First-principles data

At the HSE level, Na2HfS3 (No. 12) shows an ESW width vs Na of 1.92 V.